Relaxed structures from a DFT study of interstitial O near the interface of SiO2 on the polar faces of Al0.25Ga0.75N

They can include metastable forms and reference structures, such as a clean host or a free molecule. Learned potentials proposed many of the starting structures, and made any amorphous part.

A periodic cell (Al40Ga118H12N150O147Si66, charge +2, net moment 2 μB), relaxed in HSE06:
533
Lattice="11.0371 11.4701 0 -11.9201 11.4701 0 0.8757 -0.6175 24.9292" pbc="T T T"
N -9.155 8.845 0.442
N -2.972 7.187 0.486
N 5.465 8.038 0.543
N 2.313 8.843 0.455
N -3.398 18.631 0.502
N -6.836 11.075 0.586
N -2.065 4.165 0.663
N 3.327 5.769 0.679
N 0.159 6.445 0.683
N -6.037 7.94 0.681
N -2.488 15.626 0.69
N -5.649 16.377 0.723
N 5.815 16.356 0.726
N 2.878 17.2 0.712
N -0.251 17.915 0.714
N 1.061 3.413 0.839
N -0.712 9.568 0.844
N -3.677 10.336 0.844
N 7.819 10.367 0.8
N 4.619 11.072 0.765
N 1.464 11.897 0.841
N 6.793 13.375 0.831
N 0.617 14.868 0.846
N -1.077 1.149 0.928
N -10.012 11.899 0.875
N -1.53 12.606 0.911
N -4.679 13.387 0.861
N -7.763 14.183 0.935
N 3.7 14.171 0.914
N -1.131 21.026 0.856
Ga -3.437 5.418 1.241
Ga -1.181 7.718 1.231
Ga -7.361 9.311 1.211
Ga -1.59 19.176 1.248
Ga -0.312 4.701 1.33
Al 5.064 6.196 1.308
Ga 1.898 7.003 1.265
Ga -4.246 8.528 1.305
Ga 7.257 8.524 1.27
Ga 4.029 9.052 1.319
Al -10.391 10.074 1.286
Al 1.054 10.069 1.275
Ga -5.112 11.567 1.349
Ga -8.147 12.333 1.316
Ga -0.744 16.175 1.347
Ga -3.861 16.866 1.265
Ga 1.505 18.518 1.268
Ga -2.428 2.42 1.393
Ga 2.821 3.999 1.396
Al -1.98 10.863 1.436
Al 9.553 10.866 1.432
Al 0.146 13.139 1.446
Ga -2.891 13.863 1.402
Ga 2.355 15.485 1.418
Al 4.602 17.654 1.367
Al 0.628 1.674 1.462
Ga 6.576 11.621 1.471
Ga 3.137 12.478 1.483
Ga -5.992 14.655 1.487
Ga 5.477 14.655 1.492
N -3.431 5.454 3.228
N 5.03 6.25 3.223
N 1.98 7.022 3.24
N -1.192 7.725 3.205
N 7.176 8.5 3.222
N -7.356 9.237 3.212
N 4.118 9.217 3.236
N -10.357 9.994 3.2
N 1.118 9.995 3.194
N -3.866 16.926 3.24
N -1.628 19.197 3.216
N 0.641 1.657 3.319
N 2.827 4.019 3.332
N -0.299 4.696 3.271
N -4.304 8.493 3.25
N -2.019 10.804 3.305
N 9.456 10.802 3.298
N -5.131 11.57 3.296
N 6.351 11.563 3.332
N -8.176 12.34 3.281
N 0.205 13.117 3.308
N -2.929 13.882 3.342
N 8.537 13.879 3.331
N 2.387 15.473 3.349
N -0.731 16.165 3.286
N 4.582 17.694 3.267
N 1.549 18.491 3.252
N 3.288 12.339 3.35
N -5.995 14.691 3.396
N 5.477 14.678 3.397
Ga -1.136 1.134 3.928
Ga 1.051 3.452 3.937
Ga -2.074 4.22 3.921
Al -5.143 4.99 3.917
Al 3.283 5.763 3.889
Ga 0.166 6.483 3.877
Ga -2.956 7.23 3.891
Al -6.041 7.999 3.861
Al 5.462 7.982 3.881
Al -9.075 8.768 3.883
Al 2.369 8.757 3.903
Ga -0.695 9.504 3.862
Ga -3.808 10.284 3.914
Ga 7.699 10.259 3.945
Ga -6.89 11.03 3.915
Ga 4.586 11.021 3.946
Ga -9.95 11.809 3.876
Ga 1.483 11.793 3.922
Ga -1.587 12.601 3.93
Ga -7.782 14.14 3.936
Ga 0.603 14.913 3.948
Ga -2.511 15.682 3.928
Al -5.585 16.457 3.905
Al 2.838 17.233 3.908
Ga -0.256 17.957 3.881
Ga -3.386 18.695 3.889
Ga -1.113 20.977 3.864
Ga -4.698 13.353 3.963
Ga 6.787 13.378 3.997
Ga 3.699 14.167 3.99
N 3.248 5.768 5.79
N 0.195 6.456 5.841
N -2.945 7.25 5.84
N -6.052 8.03 5.77
N 5.431 8.034 5.773
N 2.412 8.745 5.81
N -0.693 9.515 5.805
N -9.971 11.818 5.815
N 1.502 11.813 5.842
N 5.894 16.445 5.808
N -5.588 16.456 5.798
N 2.803 17.23 5.806
N -0.244 17.927 5.847
N -3.388 18.726 5.837
N 1.974 20.215 5.805
N -1.135 20.99 5.805
N 1.007 3.454 5.863
N -2.028 4.217 5.862
N -3.845 10.315 5.867
N 7.635 10.312 5.878
N -6.87 11.015 5.876
N 4.608 11.01 5.882
N -1.589 12.588 5.859
N 9.886 12.589 5.856
N -4.719 13.318 5.894
N 6.758 13.315 5.91
N -7.796 14.13 5.871
N 3.684 14.128 5.904
N 0.566 14.917 5.873
N -2.469 15.69 5.868
Ga 2.792 3.967 6.447
Al 1.936 6.981 6.42
Al -7.324 9.261 6.446
Ga -2.039 10.785 6.449
Al 1.498 18.46 6.421
Ga 0.631 1.63 6.467
Al -0.285 4.7 6.451
Ga -3.389 5.47 6.516
Ga 5.021 6.25 6.501
Ga -1.168 7.747 6.462
Ga -4.295 8.513 6.494
Ga 7.19 8.507 6.51
Al 4.152 9.252 6.459
Ga 1.056 10.032 6.472
Ga 9.45 10.788 6.456
Al -5.146 11.564 6.479
Al 6.337 11.561 6.497
Ga -8.21 12.319 6.472
Ga 3.263 12.317 6.496
Ga 0.178 13.102 6.487
Ga -2.931 13.872 6.456
Ga 8.556 13.874 6.465
Ga -6.014 14.666 6.48
Ga 5.468 14.671 6.509
Ga 2.343 15.442 6.469
Al -0.727 16.172 6.453
Ga -3.833 16.94 6.511
Ga 4.581 17.725 6.5
Ga -1.605 19.22 6.458
Ga 0.628 21.51 6.453
N -0.291 4.668 8.331
N 1.934 6.961 8.316
N -0.73 16.139 8.333
N 1.495 18.435 8.319
N 0.655 1.58 8.407
N 2.815 3.924 8.378
N -1.194 7.771 8.405
N -7.292 9.235 8.356
N 4.185 9.234 8.362
N -10.406 10.098 8.413
N 1.071 10.094 8.424
N -2.032 10.767 8.381
N 9.444 10.77 8.385
N -5.154 11.581 8.373
N 6.323 11.579 8.383
N -8.242 12.359 8.422
N 3.236 12.356 8.437
N 0.214 13.05 8.421
N -2.937 13.856 8.37
N 8.541 13.856 8.376
N -6.049 14.704 8.43
N 5.43 14.701 8.45
N 2.372 15.393 8.394
N -1.637 19.244 8.401
N -3.438 5.445 8.464
N -6.411 6.248 8.489
N 5.066 6.25 8.486
N -4.337 8.483 8.455
N 7.14 8.484 8.463
N -3.881 16.918 8.46
Ga 0.122 6.461 8.942
Ga 2.386 8.759 8.915
Al -7.799 14.15 8.93
Al 3.678 14.15 8.946
Ga -0.317 17.935 8.936
Ga 1.948 20.236 8.909
Ga 1.037 3.392 9.034
Ga -2.058 4.168 9.02
Ga 3.282 5.685 9.027
Ga -3.815 10.285 8.998
Ga 7.665 10.284 9.009
Ga -6.913 11.045 9.02
Ga 4.565 11.041 9.036
Al -9.957 11.843 9.045
Ga -1.608 12.572 8.974
Ga 9.877 12.575 8.973
Ga -4.709 13.382 9.016
Ga 6.773 13.381 9.031
Ga 0.593 14.864 9.044
Ga -2.5 15.637 9.013
Ga 2.842 17.16 9.031
Ga -2.96 7.241 9.106
Al -6.05 8.011 9.147
Ga -0.698 9.537 9.085
Al 1.518 11.839 9.058
Al -5.596 16.424 9.132
Al 5.884 16.428 9.141
Ga -3.398 18.71 9.106
Ga -1.133 21.009 9.076
Al 5.428 8.007 9.153
N 2.361 8.684 10.841
N -7.833 14.197 10.762
N 3.643 14.196 10.777
N 1.92 20.161 10.84
N -2.047 4.103 10.927
N 0.158 6.48 10.867
N -3.782 10.29 10.913
N 7.695 10.29 10.923
N -1.621 12.584 10.872
N 9.859 12.585 10.872
N -2.487 15.575 10.92
N -0.283 17.957 10.859
N 0.991 3.305 10.976
N 3.205 5.722 11.003
N -2.942 7.238 11.044
N -6.949 11.021 11.006
N 4.529 11.02 11.019
N -9.925 11.858 10.997
N 1.552 11.855 11.003
N -4.668 13.384 10.964
N 6.811 13.382 10.975
N 0.549 14.778 10.985
N 2.763 17.196 11.008
N -3.384 18.71 11.044
N -6.135 8.076 11.136
N 5.343 8.076 11.139
N -0.649 9.575 11.08
N -5.61 16.403 11.094
N 5.87 16.403 11.1
N -1.089 21.048 11.071
Al 1.878 6.951 11.17
Al 1.437 18.427 11.166
Ga -0.282 4.665 11.527
Ga -2.046 10.83 11.545
Ga 9.437 10.829 11.536
Ga -5.127 11.58 11.51
Ga 6.352 11.58 11.526
Ga -8.113 12.474 11.499
Ga 3.359 12.472 11.505
Al -2.899 13.838 11.544
Ga -0.726 16.142 11.521
Al 0.548 1.533 11.557
Ga 2.749 3.889 11.636
Al -7.536 9.331 11.648
Al 3.939 9.327 11.648
Ga -10.298 10.049 11.569
Ga 1.179 10.044 11.583
Al 0.104 13.005 11.557
Al 8.581 13.836 11.55
Ga -6.103 14.549 11.565
Ga 5.376 14.552 11.575
Ga 2.305 15.366 11.648
Ga -3.319 5.403 11.666
Ga -1.146 7.734 11.742
Ga -4.26 8.54 11.677
Ga 7.218 8.537 11.684
Ga -3.762 16.873 11.658
Ga -1.585 19.206 11.736
Ga 4.967 6.214 11.803
Ga 4.527 17.688 11.804
O -6.877 13.442 13.015
O 4.614 13.452 13.027
O -8.812 9.698 13.109
O 2.634 9.702 13.1
O 0.22 0.921 13.164
H 2.806 3.789 13.159
O -0.219 12.402 13.166
O -2.609 13.602 13.233
O 8.869 13.589 13.239
H 2.362 15.27 13.171
O -0.128 5.105 13.272
H -0.939 7.832 13.262
O -4.998 11.398 13.279
O 6.48 11.395 13.296
O -0.565 16.616 13.258
H -1.382 19.321 13.256
O -2.813 5.223 13.385
O -3.965 8.917 13.444
O -3.253 16.698 13.376
O 7.505 8.91 13.454
O 4.934 6.069 13.632
O 4.5 17.526 13.631
O -2.414 11.038 13.715
O 9.062 11.025 13.734
Si -1.634 12.544 13.943
Si 9.844 12.53 13.947
Si -3.999 10.408 14.028
Si 7.478 10.399 14.041
Si -1.429 5.199 14.202
Si -1.866 16.691 14.187
Si -6.758 13.722 14.629
Si 4.732 13.723 14.641
O 3.203 7.672 14.683
Si -8.501 9.26 14.694
Si 2.952 9.254 14.681
O 2.798 19.15 14.698
O 5.92 14.843 14.803
O -5.593 14.871 14.77
O -7.117 10.033 14.919
O 4.356 10.008 14.872
Si 4.089 6.337 14.977
Si 3.675 17.809 14.985
O -8.237 14.146 15.126
O 3.259 14.164 15.139
O -1.356 3.967 15.247
O 2.963 5.189 15.232
O -1.42 6.51 15.19
O -1.775 15.464 15.227
O -1.88 18.006 15.172
O 2.542 16.673 15.265
O -0.868 1.423 15.484
O -4.585 10.467 15.547
O -6.338 12.472 15.545
O 5.12 12.453 15.544
O -1.308 12.914 15.477
O 6.88 10.457 15.563
O 1.12 3.206 15.706
O 0.691 14.688 15.698
Si 2.656 3.712 15.817
O -9.631 9.558 15.821
O 1.835 9.565 15.81
Si -6.129 10.907 15.848
Si 5.322 10.886 15.82
Si 2.225 15.191 15.832
O -3.744 5.52 15.928
O -4.221 17.025 15.892
Si -0.442 2.912 16.021
Si -0.875 14.403 16.009
Si -4.843 15.509 16.066
Si 6.655 15.484 16.105
O -6.44 6.533 16.347
Si -2.559 6.611 16.311
Si -3.03 18.098 16.281
O 4.988 6.531 16.357
O -2.882 8.204 16.546
O 8.567 8.226 16.525
O -0.62 9.635 16.644
O -1.053 21.05 16.635
O -3.816 14.45 16.721
O 7.655 14.406 16.79
Si 0.912 9.4 17.149
O -6.023 15.696 17.162
O 5.459 15.687 17.181
Si 0.482 20.841 17.15
Si 9.428 9.331 17.337
O 4.781 10.541 17.302
O -6.619 10.576 17.345
O 2.965 3.749 17.382
Si -2.062 9.352 17.356
O 2.515 15.206 17.403
O -0.888 2.98 17.593
O -2.947 10.685 17.642
O -1.334 14.488 17.573
Si 5.54 5.714 17.68
O 8.608 10.706 17.654
Si 5.123 17.188 17.681
O -2.509 17.62 17.739
O -2.038 6.121 17.766
O 1.048 7.951 17.91
O 0.623 19.394 17.907
Si -2.433 2.906 18.111
Si -2.891 14.392 18.061
O -10.18 10.533 18.238
O 1.364 10.553 18.221
O -4.585 6.217 18.521
O 6.871 6.237 18.51
Si 3.07 4.572 18.742
O 3.909 17.07 18.732
O 4.352 5.569 18.758
Si 4.832 11.002 18.842
Si 2.653 16.046 18.75
O 1.778 5.53 18.919
Si -3.074 5.723 18.945
O -1.633 8.888 18.852
Si -6.619 11.036 18.891
Si 7.95 11.465 18.926
O -3.092 13.015 18.856
O 8.423 12.991 18.942
Si -3.536 17.199 18.917
O -2.123 20.33 18.851
Si -3.517 11.471 18.962
O 1.339 16.973 18.955
O -2.911 4.108 19.1
O 6.381 11.367 19.055
O 3.978 12.35 19.098
O -7.507 12.386 19.078
O -3.378 15.591 19.056
Si 1.345 7.049 19.247
O -5.09 11.39 19.196
Si 0.927 18.505 19.253
Si 1.178 11.092 19.749
O 3.242 3.393 19.823
O 4.407 9.71 19.758
O -7.167 9.792 19.792
Si -10.373 11.048 19.772
O 2.904 14.884 19.836
O 2.043 1.09 20.037
O 2.581 7.766 20.011
O 1.616 12.627 19.999
O 2.174 19.207 19.998
Si -8.414 13.296 20.081
Si 3.098 13.307 20.093
Si -1.574 9.823 20.18
Si 9.846 9.782 20.176
O -0.347 10.865 20.187
O 11.005 10.894 20.155
O -2.59 6.447 20.303
O 0.076 6.876 20.26
O 8.409 10.605 20.311
O -2.88 10.75 20.268
O -3.037 17.909 20.284
O -0.365 18.382 20.251
Si -8.302 9.076 20.699
Si 3.213 9.084 20.677
O -9.552 10.108 20.793
O 2.085 10.229 20.773
Si -1.312 7.108 21.044
Si -1.757 18.553 21.033
O -1.466 8.698 21.315
O -1.977 20.149 21.326
O -7.608 13.349 21.48
O 3.88 13.32 21.508
O 5.535 11.344 21.677
Ga 6.796 10.196 22.069
O -6.094 11.249 22.087
O -7.867 8.668 22.218
O 3.636 8.713 22.212
Si 4.889 12.564 22.503
O -1.789 17.913 22.548
O -1.367 6.465 22.569
O 6.34 8.552 22.639
Si -6.665 12.655 22.569
O 5.419 4.326 23.181
O 1.59 7.307 23.243
O -5.332 8.65 23.167
O 4.924 15.622 23.244
O -2.686 4.052 23.349
O 0.025 4.26 23.267
O 2.808 4.774 23.309
O 7.94 10.799 23.297
O 6.033 13.356 23.332
O -5.496 13.481 23.336
O -0.4 15.763 23.3
O 2.345 16.182 23.344
O 1.117 18.802 23.27
O -1.247 1.89 23.387
O -4.05 6.265 23.399
O -1.671 13.407 23.377
O -3.087 15.627 23.408
O -4.481 17.716 23.367
O 1.598 0.901 23.509
O 4.714 6.733 23.5
Si 2.721 8.38 23.526
Ga -5.437 10.391 23.518
O 1.177 12.349 23.503
O 4.279 18.07 23.522
Si 6.228 7.323 23.636
O 8.781 8.276 23.639
O -2.737 8.353 23.576
O -1.118 10.365 23.62
O -3.695 10.929 23.582
O 3.809 11.918 23.61
Si 2.267 19.865 23.553
Ga 1.207 5.564 23.653
Si -2.505 6.774 23.678
O 1.993 9.835 23.716
O -9.443 9.883 23.693
O 10.466 10.309 23.668
O -7.754 12.135 23.734
Ga -4.871 15.229 23.696
Ga 6.596 15.161 23.695
Ga 0.79 17.054 23.687
Si -2.917 18.138 23.685
Si -1.251 3.446 23.773
Si 4.252 5.173 23.801
Si -5.301 7.246 23.833
Si -1.667 14.945 23.805
Si 3.797 16.547 23.838
Ga -0.134 0.591 23.88
Ga -0.59 12.073 23.856
Si 8.987 9.812 23.975
Si -2.591 9.879 24.005
Si -9.16 11.431 24.049
Si 2.339 11.388 23.991
O 5.521 10.349 24.481
H 1.955 2.759 24.745
H 7.609 12.715 24.737
H 0.106 9.052 24.754
H -3.834 12.731 24.766
H 4.659 13.532 24.826
H 1.515 14.242 24.751
H -0.294 20.502 24.766
H -6.786 13.586 24.851
